DFT results

Within r²SCAN, a 2D form of 1T-platinum diselenide in P-3m1 (1-layer) is found to have an EA of 4.36 eV. A 2D form of ordered GaTe0.5Se0.5 in R3m (2-layer slab) was studied in r²SCAN+D3(BJ) (remark: doubtful), where its E_vac − E_VBM equals 5.04 eV. Within PBE, fluorite-type platinum dialuminide (111) (t_film = 13.6 Å) (remark: doubtful: it includes the strain energy of another functional's geometry) is found to have a specific surface energy of 1.23 J m-2. Within PBEsol, ordered Hf0.5Ti0.5N in P-6m2 (remark: without LO-TO splitting) is found to have a top zone-centre optical mode of 690 1/cm.